1. amorphous InGaZnO4 of low density (4.75 g/cm³), O atom (bonded to 2 Ga and 1 Zn; 3.94 Å from the defect) at interstitial H (charge -1; as a hydroxyl; nearest metals Zn at 2.6 Å, In at 2.8 Å, In at 2.8 Å, Zn at 2.9 Å and Zn at 3.1 Å): LAK on r2SCAN geometries (remark: such values missed their lab check; a learned potential made the glass; it may ionize in a larger cell; metals trap two of the electrons, and in HSE06 such forms are almost never as stable as charge +1) quadrupole coupling C_Q of ¹⁷O 5.25 MHz